Formula  Symmetry  Theory  Result
Mo3Te2Se4  P3m1  r2SCAN + spin-orbit coupling  valence-band spin-splitting energy 200 meV; spin splitting of the conduction band 11 meV
SrZn7Al5  Imm2  r2SCAN meta-GGA  real part of the dielectric constant at a wavelength of 633 nm -26; imaginary permittivity ε″ at 633 nm 34
ordered Ca2In0.5Al0.5  C2/c  r2SCAN meta-GGA  elastic modulus c44 12.1 GPa; elastic modulus c55 14.6 GPa; elastic modulus c66 11.3 GPa; elastic modulus c15 10.8 GPa; elastic modulus c25 3.7 GPa; elastic modulus c35 0.5 GPa
Pt2RuTa  I4/mmm  r2SCAN meta-GGA  absorptive part ε2 of the interband dielectric function averaged from 800 to 2500 nm 36
Ge2HNi6  Fm-3m  r2SCAN meta-GGA  density of states at the Fermi level 0.36 per eV per atom
Na2LiVBr6  R3  r2SCAN+U+rVV10  effective mass of electrons 5.40 m₀
C2O2Rb  C2/m  r2SCAN meta-GGA  dE_g/dP -42.4 meV/GPa; calculated volume deformation potential of the band gap aV 0.77 eV; calculated derivative of the smallest direct gap with respect to ln V 0.43 eV; bulk modulus of elasticity 18.1 GPa
HfIn2Nb  P4/mmm  r2SCAN meta-GGA  DOS at the Fermi level (SOC included) 0.45 per eV per atom
MnTa2V  P4/mmm  r2SCAN meta-GGA  mean Bader effective charge QB of Ta 0.22 e; mean Bader effective charge QB of V 0.29 e; mean Bader effective charge QB of Mn -0.74 e
Cs2Li2PaSe4  C2/m  r2SCAN+rVV10 shifted to the HSE06 gap  refractive index for 589 nm light polarised parallel to the c-axis 2.13; n(589 nm) at 3° from the b axis 2.22; refractive index n for 589 nm light polarised nearly normal to the b–c plane 2.23
Mg2NOY6  Fm-3m  r2SCAN meta-GGA  electric field gradient Vzz at Y -6.83 ×10²¹ V/m²; electric field gradient asymmetry η at the yttrium nucleus 0.00; electric field gradient Vzz at Mg 0.00 ×10²¹ V/m²; electric field gradient Vzz at O 0.00 ×10²¹ V/m²; electric field gradient Vzz at N 0.00 ×10²¹ V/m²
NiSiY  P-6m2  r2SCAN meta-GGA  Y 4d partial density of states at the Fermi level per eV per Y atom 0.97; Ni 3d partial density of states at the Fermi level per eV per Ni atom 0.71; Si 3p partial density of states at the Fermi level per eV per Si atom 0.66
In6LaPt  P4/mmm  r2SCAN meta-GGA  imaginary dielectric function ε2 (interband only) at 3 eV 16; imaginary dielectric function ε2 (interband only) at 5 eV 5.4
Cl9Cs5Nb2S4  Immm  r2SCAN meta-GGA  r2SCAN gap without SOC 1.89 eV
GaMoPt6  P4/mmm  r2SCAN meta-GGA  free-carrier plasma energy without interband screening 3.32 eV; lowest principal unscreened plasma frequency 2.55 eV; fraction of incident sunlight absorbed by an opaque specimen 38 %; visible light transmittance of a 10 nm film 10 %; hyperbolic bandwidth 0.00 eV; absorptive part ε2 of the interband dielectric function averaged from 800 to 2500 nm 43
InSnBi  R3m  r2SCAN+rVV10  elastic modulus c11 50.6 GPa; elastic modulus c12 25.7 GPa; elastic modulus c13 22.7 GPa; elastic modulus c33 53.4 GPa; elastic modulus c44 18.5 GPa; elastic modulus c14 4.8 GPa